compound; space group; theory; remark; ionic Pockels tensor component r33^ion [pm/V]; ionic Pockels tensor component r13^ion [pm/V]; ionic Pockels tensor component r51^ion [pm/V]; ionic Pockels tensor component r23^ion [pm/V]; ionic Pockels tensor component r42^ion [pm/V]
orthorhombic PbO; Pmn21, no. 31; r²SCAN and r²SCAN+rVV10; signs depend on the cell's orientation; -17.8; -8.12; -3.93; 0.23; 0.38